{"compound": "the reaction C2* → 2 C* on Si-terminated hexagonal MoSi2(10-11)", "method": "rev-vdW-DF2", "remark": "the surface itself rearranges; a lower path, on which other bonds change too, may exist", "carbon–carbon distance in the transition structure (bond being broken) [Å]": 2.28, "ν‡ (magnitude of the imaginary frequency, fixed slab) [cm^-1]": 308, "net Bader charge on the adsorbate in the activated complex [e]": -3.25, "change in forward activation energy on including zero-point energy [eV]": -0.09}
{"compound": "Cl substituting for Ni at the Σ9 (221)[1-10] symmetric tilt grain boundary in CsCl-type NiAl", "system": "1.35 solute atoms per nm²", "method": "PBEsol + Landauer transport", "remark": "the same calculation in r2SCAN missed its lab check on pure metals' clean boundaries; a lower structure may exist; may not be converged", "solute-induced increase in specific grain boundary resistance [fΩ m²]": 0.1, "area-normalized resistance [fΩ m²]": 1.16, "mean electron reflection probability [%]": 55.2, "Landauer conductance per unit area [×10¹⁵ S/m²]": 0.4764}
{"compound": "hydrogen interstitial (H_i) in the vicinity of the Si(001)–SiO₂ interface (structural model 2)", "system": "5.3 Å into the amorphous SiO2 from interface 1, bonded to 1 O at charge +1, bonded to 1 Si at charge -1, Fermi level at the VBM of Si, against H2 molecules", "method": "r2SCAN", "remark": "one site in one model; its depth differs with its charge; not checked against measurements", "E_f (q = -1) [eV]": 2.33}
{"compound": "the reaction Mo((CH3)3CN)2(N(CH3)2)2* → Mo((CH3)3CN)(N(CH3)2)2* + (CH3)3CN* on Mo(110) precovered with 1.7 N(CH3)2 per nm²", "system": "1.75 nm² cell", "method": "harmonic transition-state theory on optB88-vdW//rev-vdW-DF2", "remark": "the same calculation in rev-vdW-DF2 missed its lab check on clean surfaces' barriers; may be too fast, as any rise to the separated fragments isn't counted", "log10 of the forward rate coefficient in s⁻¹ at 200 °C": 11.1, "log10 of the forward rate coefficient in s⁻¹ at 300 °C": 11.5, "log10 of the forward rate coefficient in s⁻¹ at 400 °C": 11.7, "log10 of the reactive sticking probability at 300 °C, assuming no blocking by the layer": 0.0}
{"compound": "C49 hafnium disilicide", "method": "RPBE", "remark": "not checked against measurements", "square of the intraband plasma energy along the a axis [eV²]": 18.0, "b-axis Drude plasma energy squared [eV²]": 6.92, "square of the intraband plasma energy along the c axis [eV²]": 20.6}
{"compound": "M-phase (P21/c) HfO₂ (111) film with 5 layers of metal ions and vacuum on both sides", "system": "with 6 H2O taken up on each face per 49 Å² cell", "method": "LDA on r²SCAN+rVV10 geometries", "remark": "the same calculation in r2SCAN+rVV10 missed its lab check", "surface energy σ (mean of both faces, relative to the crystal and free H2O at 0 K) [J m-2]": -1.27, "adsorption energy per H₂O relative to the bare film (negative if favorable) [eV]": -1.473}
{"compound": "free-standing (001)-oriented anatase TiO₂ film (I41/amd, 6 cation layers thick)", "system": "2×2 cell, with 3 NH3 taken up on each face per 57 Å² cell", "method": "r²SCAN+rVV10", "adsorption energy per NH₃ relative to the bare film (negative if favorable) [eV]": -0.988}
{"compound": "gas-phase reaction ReO3Me + H2O → ReO3(OH) + CH4", "method": "r²SCAN-D4//PBE0-D3(BJ)", "remark": "not checked against measurements; the barrier from the reactants' complex may be much higher", "apparent enthalpy barrier of the single step at 298 K, relative to infinitely separated reactants [kJ mol⁻¹]": 122.6}
{"compound": "gas-phase electron-impact dissociative ionization InF₂ + e⁻ → F⁺ + InF + 2e⁻", "method": "PBE0-D3(BJ)//ωB97X-D3(BJ)", "remark": "not checked against measurements", "thermodynamic energy threshold E_thr at 0 K [eV]": 19.96}
{"compound": "unsupported 4-cation-layer Hf₀.₅Zr₀.₅O₂ (010) slab cleaved from the antipolar Pbca phase", "system": "indexed on a 10.0 × 5.2 × 5.1 Å cell, Hf and Zr in alternate planes, bare", "method": "HSE06 on r²SCAN+rVV10 geometries", "remark": "this method missed its lab check; the k-mesh can miss a band edge", "IP (bulk VBM, average of both sides) [eV]": 9.83}
{"compound": "monoclinic zirconia", "system": "vacancy–H defect pair (V_{O}–Hᵢ), charge +1, on the O site with 3 Zr at 2.05 to 2.16 Å, atom: Zr with 6 O at 2.04 to 2.19 Å and 1 H at 2.18 Å, 2.1 Å from the defect", "method": "HSE06 ΔSCF on r²SCAN geometries", "remark": "such values missed their lab check, which had only other elements; the H fills the vacancy", "ΔBE(Zr 3d) vs. defect-free bulk [eV]": 0.35}
{"compound": "gas-phase reaction SbF2 → SbF + F", "method": "a collision-limit estimate on r²SCAN-D4//PBE0-D3(BJ)", "remark": "not checked against measurements", "upper-bound log10 k(p→∞) at 200 °C, with k in s⁻¹": -33.2, "upper-bound log10 k(p→∞) at 300 °C, with k in s⁻¹": -24.6, "upper-bound log10 k(p→∞) at 400 °C, with k in s⁻¹": -18.6}
{"compound": "the reaction CH2N* → HCN* + H* on Ru/Si-terminated CsCl-type RuSi(110)", "method": "r²SCAN+rVV10//rev-vdW-DF2", "remark": "the same calculation in rev-vdW-DF2 missed its lab check", "Ea from the adsorbed reactant [eV]": 1.56}
{"compound": "amorphous Ga2O3", "system": "Ga atom (bonded to 5 O at 1.92 to 2.06 Å), defect-free, quenched sample 2", "method": "r²SCAN with semicore states", "remark": "such values missed their lab check; a learned potential made the glass; the sign means little, as η is near 1", "quadrupole interaction constant C_Q of the ⁷¹Ga nucleus [MHz]": 13.3}
{"compound": "adsorbed CF on bare Ir(111)", "system": "coverage 0.98 per nm², intact", "method": "r²SCAN+rVV10", "slab deformation energy [eV]": 0.25, "deformation energy of the adsorbate [eV]": 0.04, "interaction energy of the deformed adsorbate and surface [eV]": -5.77, "dispersion component of the adsorption energy from the nonlocal correlation functional [eV]": -0.19, "change in zero-point vibrational energy on adsorption [eV]": 0.10, "highest harmonic wavenumber of the adsorbate [cm^-1]": 1183}
{"compound": "4-layer stack of InSe in AbbA BccB CaaC AbbA stacking", "system": "sites lettered from the bottom, anions in capitals", "method": "rev-vdW-DF2", "remark": "not checked against measurements", "absolute VBM position (referenced to the vacuum above) [eV]": -5.637, "CBM vs. vacuum (top surface) [eV]": -5.042}
{"compound": "α-AlF₃(011̄2) carrying one AlF₃ adspecies", "system": "ligand transfer F* + HCOOH → HCOO* + HF, which hands HCOO to the added Al atom (originally bonded to 5 F), 1.92 nm² cell", "method": "rev-vdW-DF2//r²SCAN+rVV10", "remark": "not checked against measurements", "reactant adsorption energy before reaction (negative means binding) [eV]": -1.88, "reaction energy with products still adsorbed, relative to the separated reactants [eV]": -0.85, "overall reaction energy for the lowest-energy surface structure found, separated reactants to separated products [eV]": -0.20}
{"compound": "4H-silicon carbide", "system": "substitutional Mg on the C site (MgC), 4H polytype, quasi-cubic (k) C site, charge +2, 2 unpaired electrons, Mg relaxed off the site", "method": "HSE06", "remark": "its small supercell probably lowers the symmetry; from a small supercell, whose images affect the defect strongly", "d(Mg–Si) for the nearest Si atom among the neighbours of Mg and of its original site [Å]": 2.26, "Mg–Si stretching force constant for the nearest Si among the neighbors of Mg and of its initial site [eV/Å²]": 12.1, "d(Mg–Si) for the 2nd–4th closest Si neighboring Mg or its starting site [Å]": 2.42, "Mg–Si bond-stretching force constant (2nd to 4th closest Si atoms among the neighbours of Mg and of its original site) [eV/Å²]": 8.0}
{"compound": "zinc telluride (ZnTe)", "space_group": "F4̄3m, no. 216", "system": "substitutional Mg on the Zn site (MgZn), in the growth that favours it most, with chemical potentials relative to the elements of -0.99 eV for Mg and 0 eV for Zn", "method": "r²SCAN+rVV10 with HSE06 band edges", "remark": "not checked against measurements", "formation energy in the 0 charge state with the Fermi level at the valence band maximum [eV]": 0.15, "defect formation energy at mid-gap [eV]": 0.15}
{"compound": "negative-ion formation pathway N(OH) + e⁻ → OH⁻ + N in the gas phase", "method": "B2GP-PLYP-D3(BJ)//ωB97X-D3(BJ)", "remark": "not checked against measurements", "thermodynamic energy threshold E_thr at 0 K [eV]": 1.24}
{"compound": "a-SiO₂ with an OH site density of 4.1 sites/nm²", "system": "RuO4 adsorbed on a full inhibitor layer of (dimethylamino)trimethylsilane (bound by SiMe3(NMe2) + H* → SiC3H9* + C2H7N; 2.8 per nm²), less one molecule per cell,, 1.45 nm² cell, gas at 10 Pa", "method": "transition-state theory on HSE06-D3(BJ)//r²SCAN+rVV10", "remark": "not checked against measurements; one patch of a glass that a learned potential made; the slab has a lower form; with estimated vibrations", "log₁₀ of the equilibrium fractional surface coverage of the undissociated molecule at 250 °C, reactions excluded": -7.2}
{"compound": "tetragonal ZrO₂ in P42/nmc with Ge on 12.5% of cation sites, dopants filling adjacent cation planes in sequence, normal to c of the polar phase", "system": "stress-free, Zr28Ge4O64 cell", "method": "PBEsol", "remark": "not checked against measurements", "shortest lattice parameter of the pseudocubic cell [Å]": 5.019, "intermediate axis length of the pseudocubic unit cell [Å]": 5.061, "longest pseudocubic lattice parameter [Å]": 5.177}
{"compound": "interstitial H at the Σ11 (113)[1-10] symmetric tilt grain boundary in fluorite NiSi2", "system": "one solute atom per 0.72 nm²", "method": "PBEsol", "remark": "not checked against measurements", "change in ideal work of separation per segregant atom, Rice-Wang thermodynamic model, segregant at its most favourable site on either fracture surface (negative if embrittling) [eV]": -0.57}
{"compound": "clean silicon (100) surface with p(2×2) dimer buckling", "system": "band of the skeletal bend at N bonded to two C and Hf (mixed with the motion of the slab's own bonds; skeletal bend at Hf bonded to three N and two Si; 2 modes per cell) at the reacting site after the step Hf(NEtMe)4 → Hf(NEtMe)3* + NEtMe*, 1.2 nm² cell", "method": "rev-vdW-DF2", "remark": "not checked against measurements; the product may have lower forms", "per-cell infrared absorption intensity for light polarized normal to the surface [km/mol]": 2.8}
{"compound": "zincblende AlN with 29.2% Sc cation substitution", "system": "stress-free, one quasi-random Al34Sc14N48 cell", "method": "r²SCAN+rVV10", "remark": "not checked against measurements", "energy difference from the wurtzite phase, E − E_wurtzite [meV per formula unit]": 106.9}
{"compound": "aqueous Si(OH)₃-NHCH₃ + HF₂⁻ reaction (Si–N cleavage, SiCN cluster model)", "system": "3 further explicit waters, etchant at 1 mol/L, associative path", "method": "LC-ωPBE-D3(BJ)/SMD//B3LYP-D4", "remark": "this method missed its lab check", "Gibbs free energy of association of the separated reactants into the reactant complex at 25 °C [kJ mol⁻¹]": -1.6, "ΔG of TS1 for Si-F bond formation at 25 °C with respect to the separate reactants [kJ mol⁻¹]": 26.9, "G_rel of the intermediate (adduct, 25 °C, separated reactants as reference) [kJ mol⁻¹]": -29.2, "ΔG_TS2 relative to the free reactants (Si-N breaking, T = 25 °C) [kJ mol⁻¹]": -12.9, "Gibbs energy ΔG of the post-reactive complex relative to the reactants at infinite separation (25 °C) [kJ mol⁻¹]": -47.9}
{"compound": "amorphous InGaZnO₄ generated with a cooling rate of 270 K/ps", "system": "O atom (bonded to 2 In and 1 Ga; to 3 In and 1 Ga without the defect; 3.45 Å from the defect) at interstitial H (charge -1; as a hydroxyl; nearest metals Zn at 2.4 Å, Ga at 2.4 Å, Ga at 2.8 Å, Ga at 3.4 Å and Ga at 3.6 Å)", "method": "HSE06 on r²SCAN geometries", "remark": "such values missed their lab check; a learned potential made the glass; metals trap two of the electrons, and in HSE06 such forms are almost never as stable as charge +1; includes a lasting rearrangement of the glass", "nuclear quadrupole coupling constant C_Q of ¹⁷O [MHz]": 4.72}
{"compound": "gas-phase reaction BiMe3 + NH3 → BiMe2(NH2) + CH4", "method": "r²SCAN-D4//PBE0-D3(BJ)", "remark": "not checked against measurements", "reaction enthalpy change, ΔH_rxn (298 K) [kJ mol⁻¹]": -14.3}
{"compound": "bare Ru(0001)", "system": "surface Ru atom (bonded to H and 9 Ru, and to C of the adsorbate; 0.1 Å above the adsorbate-free surface's top heavy atom) beside the adsorbed product of the step NMe2* → MeN=CH2* + H* (earlier: NMe2 is adsorbed alone), coverage 0.99 per nm²", "method": "PBEsol ΔSCF on r²SCAN+rVV10 geometries", "remark": "its lab check passed, but had no case like this; the product may have lower forms", "Ru 3d5/2 core-level binding energy relative to EF (calibrated against one experimental peak) [eV]": 279.73, "Ru 3d5/2 core-level shift with respect to the substrate line [eV]": -0.26}
{"compound": "aqueous [Nb(C4H4O6)(OH)3(H2O)]", "system": "distorted octahedral, singlet, ligand bound by 1 alcohol O and 1 carboxyl O, protonated at alcohol O and carboxyl O; ligand, in any protonation state: L-tartrate", "method": "B3LYP-D4/C-PCM with no outer waters", "highest ν_harm [cm^-1]": 3803}
{"compound": "amorphous indium gallium zinc oxide with an atomic ratio of In:Ga:Zn = 1:2:1", "system": "Zn atom (bonded to 4 O; to 5 O without the defect; 3.82 Å from the defect) at interstitial H (charge +1; as a hydroxyl; nearest metals Ga at 2.4 Å, Ga at 2.4 Å, Zn at 2.4 Å, Ga at 2.7 Å and Zn at 2.8 Å)", "method": "r2SCAN", "remark": "not checked against measurements; a learned potential made the glass; without the cell's charged background, about 0.2 eV higher per unit of positive charge; with the core hole its sign may differ", "Zn 1s binding energy shift in the initial-state approximation, relative to the Zn mean in the pristine film [eV]": -0.01, "change in the atom's initial-state Zn 1s binding energy on introducing the defect [eV]": 0.24}
{"compound": "bare (111) face of copper", "system": "reaction HfCp2Me2 → C12H15Hf* + H* (by C-H scission; HfCp2Me2 = bis(cyclopentadienyl)dimethylhafnium), 0.88 nm² cell", "method": "RPBE//r²SCAN+rVV10", "remark": "not checked against measurements", "ΔE, separated reactants → adsorbed products, annealed surface [eV]": 1.58}